Q: What does HSE06 ΔSCF on r²SCAN+rVV10 geometries give for a surface O atom (bonded to H and Si, and to Hf of the adsorbate; 0.1 Å above the adsorbate-free surface's top heavy atom) beside the adsorbed product of the step Ge-O-H* + Hf(NMe2)4 → Ge-O-Hf(NMe2)3* + HNMe2 (earlier: GeCl4 binds at O-H and loses Cl as HCl, then H2O replaces the grafted group's Cl with OH, releasing HCl (three times)) on silanol-terminated SiO<sub>2</sub> (α-cristobalite, (101) face) with 4.9 single ≡Si–OH sites per nm² (coverage = 0.61/nm2) (remark: its lab check passed, but had no case like this; the product may have lower forms)?
A: The E<sub>B</sub>(O 1s) (adsorbate-free surface E<sub>vac</sub> = 0, calibrated to one experimental line) is 538.93 eV and the XPS chemical shift of O 1s from the substrate component is 0.98 eV.

Task: estimate the PBEsol ΔSCF on r²SCAN+rVV10 geometries result for a surface O atom (bonded to 2 Al, and to Si of the adsorbate; 0.1 Å above the adsorbate-free surface's top heavy atom) beside reacted SiH2Cl2 (split into SiH2 (on O) and 2 × Cl (on Al)) on pristine α-Al<sub>2</sub>O<sub>3</sub>(0001) (coverage = 0.73/nm2) (remark: its lab check passed, but had no case like this; other products may be lower).
Answer: E<sub>B</sub>(O 1s) (adsorbate-free surface E<sub>vac</sub> = 0, calibrated to one experimental line) 536.63 eV and XPS chemical shift of O 1s from the substrate component 1.17 eV

Q: What does r²SCAN ΔSCF on r²SCAN+rVV10 geometries give for a surface O atom (bonded to 2 Hf, and to Hf of the adsorbate; 0.1 Å above the adsorbate-free surface's top heavy atom) beside intact adsorbed Hf(NMe2)4 on pristine (-111) facet of m-HfO<sub>2</sub> (coverage = 0.76/nm2) (remark: its lab check passed, but had no case like this)?
A: The E<sub>B</sub>(O 1s) (adsorbate-free surface E<sub>vac</sub> = 0, calibrated to one experimental line) is 534.81 eV, the XPS chemical shift of O 1s from the substrate component is -0.67 eV, the initial-state contribution to the O 1s core-level shift relative to the substrate peak is -0.70 eV and the final-state component of the O 1s CLS (referenced to the substrate line) is 0.03 eV.